Computed values

Formula & Space group & Theory & Volume [A^3/atom] \\
\hline
Mn₄Ni₁₅Ga & P4/mmm & DFT-r2SCAN & 11.2 \\
Rb₂NaBiCl₆ & P2₁/c & r2SCAN+rVV10 & 29.7 \\
As₂Te₅ & C2/m & r2SCAN+rVV10 & 31.1 \\
Tl₆SCl₄ & P4/mnc & r2SCAN+rVV10 & 28.8 \\